Calculated properties

BiSbTe3 (R3m), sheet, 1 layer by PBE+D3(BJ) → hole effective mass mh* harmonically averaged over directions 0.368 m₀
Ge4SSeTe2 (P21/m) by DFT (LDA) → hole effective mass mh* harmonically averaged over directions 0.141 m₀
Zn2CdSSe2 (#1) by DFT-PBE → hole effective mass mh* harmonically averaged over directions 0.283 m₀
SnBiSbTe4 (#160) by r2SCAN+rVV10 → hole effective mass mh* harmonically averaged over directions 0.065 m₀
Al2GaNb3N8 (#6) by DFT-PBE (remark: doubtful) → hole effective mass mh* harmonically averaged over directions 1.692 m₀
ordered Sb2Se0.5Te2.5 (#10), two-dimensional structure, layer count 1 by PBE+D3(BJ) (remark: doubtful) → hole effective mass mh* harmonically averaged over directions 0.527 m₀
Cs3P2Br9 (#164) by DFT-r2SCAN → hole effective mass mh* harmonically averaged over directions 1.056 m₀
ordered CsBr0.5Cl0.5 (#123) by DFT-PBE → hole effective mass mh* harmonically averaged over directions 1.017 m₀
BaSrHf2O6 (#63) by DFT-r2SCAN (remark: doubtful) → hole effective mass mh* harmonically averaged over directions 1.927 m₀
Mg4Cd2SSe2Te3 (#8) by PBE+D3(BJ) (remark: doubtful) → hole effective mass mh* harmonically averaged over directions 0.506 m₀
β-GaSe (P63/mmc), sheet, 2 layers by r2SCAN+D3(BJ) → hole effective mass mh* harmonically averaged over directions 2.673 m₀
SnGe2O6 (#15) by DFT-PBEsol → hole effective mass mh* harmonically averaged over directions 2.759 m₀
Zn2Sc3GaO8 (R-3m) by DFT-PBEsol → hole effective mass mh* harmonically averaged over directions 1.422 m₀
MoSSe (#8) by r2SCAN+D3(BJ) → hole effective mass mh* harmonically averaged over directions 0.820 m₀
In4ScAlN6 (#8) by DFT-PBE → hole effective mass mh* harmonically averaged over directions 0.415 m₀, isotropic shear modulus μ (Hill approximation) 57.11 GPa, modulus of elasticity (Hill average) 149.9 GPa, highest phonon frequency at q = 0 for the cell used in the calculation 650.1 cm⁻¹, ΔH_mix relative to In2AlN3 (Cmc21) and In2ScN3 (Cmc21) 11.00 meV atom⁻¹, Poisson's ratio (Voigt–Reuss–Hill average) 0.313
In2Ga2AlAs5 (#160) by DFT-r2SCAN (remark: doubtful: the gap is so narrow that the bands may be inverted) → hole effective mass mh* harmonically averaged over directions 0.076 m₀
Cd6TeS3Se2 (Cm) by DFT-PBE (remark: doubtful) → hole effective mass mh* harmonically averaged over directions 0.252 m₀
Tl3AsS3 (#160) by DFT-PBEsol → hole effective mass mh* harmonically averaged over directions 0.362 m₀
YGaAl2O6 (#146) by DFT (LDA) → hole effective mass mh* harmonically averaged over directions 2.051 m₀
Zn2Cd2Se2STe (#25) by WC (remark: doubtful) → hole effective mass mh* harmonically averaged over directions 0.463 m₀
MgZnCdO3 (#8) by DFT-PBEsol (remark: doubtful) → hole effective mass mh* harmonically averaged over directions 0.488 m₀
In3AlGa2Se4Te2, two-dimensional structure by DFT-PBEsol → hole effective mass mh* harmonically averaged over directions 0.249 m₀, mixing energy relative to isostructural In3Ga3Se4Te2 and In3Al3Se4Te2 sheets -3.018 meV atom⁻¹
PbHgTe2 (#156), two-dimensional structure, layer count 1 by rev-vdW-DF2 → hole effective mass mh* harmonically averaged over directions 0.093 m₀
Li2HgI4 (#111) by PBE+D3(BJ) → hole effective mass mh* harmonically averaged over directions 0.554 m₀, isotropic shear modulus μ (Hill approximation) 5.91 GPa, modulus of elasticity (Hill average) 15.79 GPa, stiffness matrix element C11 20.09 GPa, stiffness matrix element C12 12.67 GPa, stiffness matrix element C13 14.53 GPa
MgCdSeS (#8) by DFT-PBEsol → hole effective mass mh* harmonically averaged over directions 0.427 m₀, isotropic shear modulus μ (Hill approximation) 15.75 GPa, modulus of elasticity (Hill average) 43.04 GPa, highest phonon frequency at q = 0 for the cell used in the calculation 319.4 cm⁻¹, ΔH_mix relative to MgCdS2 (P3m1) and MgCdSe2 (P3m1) 6.271 meV atom⁻¹, Poisson's ratio (Voigt–Reuss–Hill average) 0.366
magnesium arsenide (#224) by PW91 → hole effective mass mh* harmonically averaged over directions 0.504 m₀
In2Sc3AlN6 (Cm) by DFT-PBE (remark: doubtful) → hole effective mass mh* harmonically averaged over directions 0.795 m₀
Li4TaNb3O12 (R3) by DFT-PBE → hole effective mass mh* harmonically averaged over directions 2.048 m₀, ΔH_mix relative to LiTaO3 (R3c) and LiNbO3 (R3c) 1.624 meV atom⁻¹
SnPS3 (#148), two-dimensional structure, layer count 1 by rev-vdW-DF2 → hole effective mass mh* harmonically averaged over directions 0.474 m₀
ZnAlInSe4 (#82) by DFT (LDA) → hole effective mass mh* harmonically averaged over directions 0.272 m₀, isotropic shear modulus μ (Hill approximation) 24.02 GPa, modulus of elasticity (Hill average) 60.97 GPa, stiffness matrix element C11 65.03 GPa, stiffness matrix element C12 39.60 GPa, stiffness matrix element C13 31.31 GPa
ordered WS1.5Se0.5 (#6) by rev-vdW-DF2 → hole effective mass mh* harmonically averaged over directions 0.747 m₀
AsSbI6 (#146) by PBEsol+D3(BJ) → hole effective mass mh* harmonically averaged over directions 0.933 m₀